Computed values

* AlMe2(OiPr) adsorbed on bare TiN(111), ending in Ti, coverage 1.08 per nm², intact: vdW-DF2 (remark: the same calculation in r2SCAN+rVV10 missed its lab check; the program warned about an electronic state; may include a change of the slab's magnetic state; counts from the monomer, though the vapour can be largely dimers; at best metastable, as a reacted form is lower in r2SCAN+rVV10) E_slab+ads − E_slab − E_ads,free -1.36 eV
* the aqueous reaction CH3C(O)OOH + GeH2F(SiH3) → CH3COOH + GeH2F(OSiH3), undissociated molecules at 1 mol/L in pure water, no explicit solvent: DLPNO-CCSD(T)/CBS//B3LYP-D4 plus ωB97M-V/SMD solvation (remark: checked against only a few measurements) Δ_rG(25 °C) -456.2 kJ/mol
* amorphous gallium zinc oxide with an atomic Ga:Zn ratio of 1:2, Zn atom (bonded to 4 O; 3.51 Å from the defect) at an O vacancy with one H 3.8 Å away (charge -1; as H on metal; the missing O was bonded to 2 Ga and 1 Zn; the metals nearest to the vacant site are Zn at 1.7 Å, Ga at 1.8 Å, Zn at 2.1 Å, Zn at 2.4 Å and Zn at 2.8 Å): r2SCAN (remark: such values missed their lab check; a learned potential made the glass; metals trap two of the electrons, and in HSE06 such forms are almost never as stable as charge +1) ⁶⁷Zn C_Q -23.2 MHz, EFG asymmetry parameter η 0.80
* MoO2I* dissociation to MoOI* and O* on Mo/Si-terminated t-MoSi2(110): harmonic transition-state theory on r2SCAN+rVV10//rev-vdW-DF2 (remark: the same calculation in rev-vdW-DF2 missed its lab check on barriers) 200 °C forward rate constant, log10(k/s⁻¹) 8.4, 300 °C forward rate constant, log10(k/s⁻¹) 9.1, 400 °C forward rate constant, log10(k/s⁻¹) 9.6, common logarithm of the rate constant of the back reaction in s⁻¹ per site, at 300 °C and unit coverages 7.0
* amorphous In-Ga-Zn oxide (In:Ga:Zn = 10:1:1), O atom (neighbours Zn at 2.03 Å (which has 5 O), In at 2.11 Å (5 O), In at 2.16 Å (6 O), In at 2.28 Å (7 O)), defect-free, quenched sample 6, 1 eV broadening, energy scale calibrated to ZnO's measured peak: r2SCAN with half a core hole (remark: such values missed their lab check; a learned potential made the glass) oxygen K-edge XAS onset (0.25 Mb cross-section threshold) 531.24 eV, absorption-weighted mean photon energy ⟨E⟩ at the O K edge from 528 to 548 eV 538.73 eV, position of the 1st of 4 absorption peaks at the O K edge 533.2 eV, O K-edge absorption peak energy (2nd of 4 peaks) 536.3 eV, hν at O K-edge XAS peak 3 of 4 538.7 eV, photon energy of the 4th of 4 absorption maxima at the oxygen K edge 545.3 eV
* the product complex of the gas-phase silylation Sc(N(CH3)2)3 + SiH4 → Sc(N(CH3)2)2(SiH3) + HN(CH3)2, singlet: ωB97M-V//ωB97X-D3(BJ) (remark: not checked against measurements) relative enthalpy at 298 K (vs. separated reactants) -40.6 kJ/mol
* a single Cl adatom on Os(0001): RPBE (remark: not checked against measurements) ΔE_ads from the free atom (negative = exothermic) -3.118 eV
* Sc/P co-substituted Pca2₁ HfO2 (Sc on 3.12% of cation sites, P on 3.12% of cation sites), stress-free, one quasi-random Hf30ScPO64 cell, lowest unconstrained path found for polarization reversal in 32 formula units: HSE06 on r2SCAN+rVV10 geometries calculated electronic band gap (at the transition state) 5.7 eV
* Si, substitutional Se atom next to the Cl interstitial, net spin 0 μB at charge +1 and 1 μB at charge 0: HISS (remark: it has rearranged away from the named sites; depends on the cell's size) offset ΔQ of the potential energy curve minima for charge states +1 and 0 0.42 amu^½ Å, maximum atomic displacement between charge states +1 and 0 0.03 Å
* amorphous indium gallium oxide with an atomic In:Ga ratio of 3:1, In atom (bonded to 5 O; 3.98 Å from the defect) at interstitial H (charge +1; as a hydroxyl; nearest metals In at 2.5 Å, In at 2.7 Å, In at 2.9 Å, In at 3.0 Å and In at 3.1 Å): r2SCAN (remark: not checked against measurements; a learned potential made the glass; without the cell's charged background, about 0.2 eV higher per unit of positive charge; with the core hole its sign may differ) initial-state In 1s core-level shift (CLS) from the mean In binding energy in the defect-free film -0.24 eV, change in the atom's initial-state In 1s binding energy on introducing the defect 0.03 eV
* non-crystalline In–Ga–Zn oxide with [In]:[Ga]:[Zn] = 2:1:2, O atom (of a hydroxyl; neighbours Ga at 1.86 Å (which has 4 O), Zn at 2.00 Å (4 O); H at 0.975 Å; 0.97 Å from the defect) at interstitial H (charge +1; as a hydroxyl; nearest metals Ga at 2.4 Å, Zn at 2.4 Å, Ga at 2.9 Å, Zn at 3.0 Å and In at 3.3 Å): LAK ΔSCF on r2SCAN geometries (remark: a learned potential made the glass; without the cell's charged background, about 0.2 eV higher per unit of positive charge) XPS chemical shift ΔE_b of the O 1s level relative to its mean in the defect-free film 2.30 eV
* rutile SnO2 (P42/mnm), In on Sn's site, charge +1, spin 1, about C2v symmetry, nucleus: Sn with 6 O at 2.05 to 2.08 Å, 3.64 Å from the atom with the most spin, mean of 4 alike: PBEsol on HSE06 geometries (remark: not a gapped ground state in this method) N↑ − N↓ in the atom's Voronoi cell -0.001 electrons
* single O atom adsorbed on Zr(0001): RPBE (remark: not checked against measurements; the program warned about an electronic state; the slab's magnetism may be an artefact) ΔE_ads from the free atom (negative = exothermic) -8.477 eV
* MgO (Fm-3m), B on Mg's site next to F on O's site, charge 0, Cs symmetry, local vibrational mode: the highest of 2: RPBE at r2SCAN's lattice (remark: its lab check passed, but had no case like this) harmonic vibrational wavenumber 922 1/cm
* breaking of the Si-N bond in a cluster model of SiCN, SiF3-NHCH3, on reaction with HF in the aqueous phase, 3 further explicit waters, etchant at 1 mol/L, associative path: ωB97M-V/SMD//B3LYP-D4 (remark: this method missed its lab check; ωB97M-V's Si-N barriers are far below those from measured etch rates) gas-phase electronic contribution to ΔG‡ at 25 °C 111.6 kJ/mol, implicit solvation term in ΔG‡ (25 °C) -26.9 kJ/mol, ZPE part of the Gibbs barrier (25 °C) -8.1 kJ/mol, thermal enthalpy correction to ΔG‡ (excluding ZPE) at 25 °C -1.5 kJ/mol, entropic barrier −TΔS‡ at 25 °C 2.9 kJ/mol
* β-Ga2O3 (C2/m), Ca dopant on a Ga site next to a N dopant on an O site, charge +3, spin 1/2, on the O site with 3 Ga at a mean 1.91 Å and the Ga site with 6 O at a mean 2.00 Å, about C1 symmetry, nucleus: Ca with 5 O at 2.13 to 2.33 Å, part of the defect, 3.39 Å from the atom with the most spin: DD-PBE0 on HSE06 geometries (remark: the isotropic part lacks core polarization) isotropic hyperfine coupling constant a_iso of ⁴³Ca -0.24 MHz, anisotropic ⁴³Ca hyperfine constant b (A∥ = a + 2b) -0.22 MHz
* MoF6 adsorbed on Si-terminated Mo3Si(110) precovered with 17.7 Mo per nm², 1.35 nm² cell: rev-vdW-DF2 (remark: this method missed its lab check on clean surfaces; it may split as it lands) chemisorption or physisorption energy (negative if bound) -5.56 eV
* amorphous gallium zinc oxide with an atomic Ga:Zn ratio of 5:1, O atom (bonded to 3 Ga; to 4 Ga without the defect; 2.87 Å from the defect) at an O vacancy holding one H (charge +1; as H on metal; the missing O was bonded to 3 Ga and 1 Zn; nearest metals Ga at 1.7 Å, Ga at 2.1 Å, Ga at 2.3 Å, Zn at 2.8 Å and Ga at 3.5 Å): LAK on r2SCAN geometries (remark: such values missed their lab check; a learned potential made the glass) ¹⁷O quadrupole coupling C_Q (eQV_zz/h) -3.41 MHz
* Ag5 supported on trimethylsilylated α-cristobalite SiO2(101) with OSiMe3 and OH surface densities of 2.4 and 2.4 nm⁻², respectively, lowest form found, unreacted with the surface: r2SCAN+rVV10 (remark: this method missed its lab check; an atom lies within the surface; may include a change of the surface itself; the program warned about an electronic state; the flat form isn't level) island binding energy per atom with respect to well-separated adatoms (> 0 if bound) 1.22 eV, adatom detachment energy (one atom, final state an isolated adatom) 1.43 eV
* the reaction RuH2(PF3)4* → RuH(PF3)4* + H* on Ru(0001) precovered with 5.7 CO per nm², 1.59 nm² cell: harmonic transition-state theory on optB88-vdW//rev-vdW-DF2 (remark: the same calculation in rev-vdW-DF2 missed its lab check on clean surfaces' barriers; it may split as it lands; may be too fast, as any rise to the separated fragments isn't counted) 200 °C forward rate constant, log10(k/s⁻¹) 11.7, 300 °C forward rate constant, log10(k/s⁻¹) 12.0, 400 °C forward rate constant, log10(k/s⁻¹) 12.1
* SiH(ads) on Ir(100), 1.19 nm² cell: rev-vdW-DF2 work function Φ at 10.9 nm⁻² 4.27 eV, average net Bader charge on each adsorbate at 10.9 nm^-2 1.15 e, work function Φ at 11.8 nm⁻² 4.12 eV, average net Bader charge on each adsorbate at 11.8 nm^-2 1.19 e, work function Φ at 13.4 nm⁻² 3.79 eV, average net Bader charge on each adsorbate at 13.4 nm^-2 1.24 e
* HfO4Zr (Pc), S dopant on an O site, polar orthorhombic phase, Hf and Zr in alternate (001) planes, charge -1, spin 1/2, on the O site with 1 Hf and 2 Zr at a mean 2.11 Å, about C1 symmetry, nucleus: Zr with 7 O at 2.01 to 2.34 Å, 3.83 Å from the atom with the most spin: HSE06 N↑ − N↓ in the atom's Voronoi cell 0.022 electrons, PAW-sphere s spin population of the atom 0.002 electrons, integrated d spin density inside the atomic PAW sphere 0.017 electrons
* corundum (Al2O3), La dopant on an Al site next to an O vacancy, net spin 1 μB at charge +3 and 0 μB at charge +2: r2SCAN (remark: one charge would lose its carrier to a band; this method missed its lab check) transition level ε(3+/2+) measured from the VBM -0.41 eV, transition level ε(3+/2+) measured down from the CBM 7.56 eV
* the gas-phase abstraction Co(tmeda)Cl2 + NH2 → Co(CH3N(CH2)CH2CH2N(CH3)CH3)Cl2 + NH3, tmeda: tetramethylethylenediamine: PBE0-D3(BJ)//ωB97X-D3(BJ) (remark: the same calculation in ωB97M-V missed its lab check on activation energies) activation enthalpy at 298 K relative to the separated reactants on the triplet surface 51.9 kJ/mol
* a C vacancy with added 3 H near the interface of nitrided SiO2 on the polar faces of 4H-SiC, 3.8 Å into the 4H-SiC from interface 1, the Si face, (0001), of 4H-SiC against nitrided SiO2: HISS (remark: one site in one model; a metastable level in HSE06; the same calculation in HSE06 missed its lab check) +3/+2 trap level above the valence band edge of 4H-SiC 1.43 eV
* amorphous HfO2 MIM capacitor with Pt(111) electrodes, O atom (bonded to 3 Hf at 2.00 to 2.15 Å; 2.8 Å from the defect's centre; 3.1 Å into the amorphous HfO2 from the electrode's outer plane) at interstitial N (0.9 Å outside the electrode's outer plane) in a stack: PBEsol ΔSCF on r2SCAN geometries (remark: atoms' shifts narrowly missed their lab check; one small model of the interface; the stack has a lower, rebuilt form; the shift's zero is unsure by a few tenths of an eV) E_B(O 1s) − ⟨E_B⟩(O 1s in defect-free amorphous HfO2, 3–5.5 Å from the metal) -0.32 eV, initial-state term of ΔE_B(O 1s) relative to the mean E_B at 3–5.5 Å from the metal in defect-free amorphous HfO2 -0.17 eV, core-hole screening contribution to the O 1s binding energy shift, referenced to the average over sites 3–5.5 Å from the metal in defect-free a-HfO2 -0.15 eV
* amorphous In-Ga oxide (In:Ga = 1:5), In atom (bonded to 5 O; 3.01 Å from the defect) at interstitial H (charge -1; as a hydroxyl; nearest metals Ga at 2.6 Å, Ga at 2.6 Å, Ga at 2.8 Å, Ga at 2.8 Å and In at 3.0 Å): r2SCAN (remark: not checked against measurements; a learned potential made the glass; the structure isn't a minimum in HSE06; metals trap two of the electrons, and in HSE06 such forms are almost never as stable as charge +1; includes a lasting rearrangement of the glass; without the cell's charged background, about 0.2 eV higher per unit of positive charge; with the core hole its sign may differ) initial-state In 1s core-level shift (CLS) from the mean In binding energy in the defect-free film 0.12 eV, change in the atom's initial-state In 1s binding energy on introducing the defect 0.15 eV
* near-interface N_O plus F in an a-Al2O3/a-InGaZnO4 stack, 2.5 Å into the amorphous InGaZnO4 from interface 1: r2SCAN (remark: one site in one model; one charge is only metastable; the glass itself may hold the carrier; includes a wider rearrangement of the stack; the same calculation in HSE06 missed its lab check) +3/+2 trap level above the valence band edge of amorphous InGaZnO4 1.99 eV
* 2H-MoS2 (P63/mmc), N dopant on a S site next to an O dopant on a S site, 2H polytype, at the measured lattice, charge -1, C3v symmetry, local vibrational mode: the highest of 3, shared by the defect's N and O: PBEsol harmonic vibrational wavenumber 683 1/cm
* AlN, Zr dopant on an Al site next to an Al vacancy, charge +1, spin 3/2, about Cs symmetry, nucleus: Al with 4 N at 1.87 to 1.88 Å, 1.87 Å from the atom with the most spin, mean of 2 alike: HSE06 (remark: the ground state is unsure) N↑ − N↓ in the atom's Voronoi cell 0.000 electrons, PAW-sphere s spin population of the atom -0.003 electrons, N_p↑ − N_p↓ in the atom's PAW sphere -0.005 electrons, integrated d spin density inside the atomic PAW sphere 0.005 electrons
* amorphous Si2N2O with 1.7 NH2, 3.4 OH and 3.4 NH per nm², etch step (*NH)2(*O)Si(OH) + H2O(g) → (*NH)(*O)Si(OH)2 + *NH2 (H2O breaking the Si-N back bond, with a neighbouring group of the surface as the proton's relay), at the Si that starts bonded to O at 1.62, O at 1.66, N at 1.70 and N at 1.73 Å, whose 1.73 Å bond breaks, 1.18 nm² cell: HSE06-D3(BJ)//r2SCAN+rVV10 (remark: not checked against measurements; one patch of a glass that a learned potential made; one site of one small amorphous model; the surface is metastable, as it has a lower form) energy of adsorption before reaction (negative = favourable) -0.71 eV, reaction energy from separated reactants to product at the most favorable site found -0.89 eV
* bare (10-10) facet of hexagonal wurtzite ZnO, Cl atom (bonded to Mo) of intact adsorbed MoO2Cl2, coverage 0.75 per nm²: r2SCAN ΔSCF on r2SCAN+rVV10 geometries (remark: not checked against measurements; partly dissociated, with a bond stretched by over 18%; at best metastable, as a reacted form is lower) initial-state component of the Cl 2p3/2 binding energy shift with respect to Cl bound to Mo in gaseous MoO2Cl2 -0.92 eV